Computed values

Crystal  Space group  Theory  Volume [Å³ per atom]
Br3RbXe  No. 198  r2SCAN+rVV10  42
ArF4Ni  No. 14  r2SCAN+rVV10  15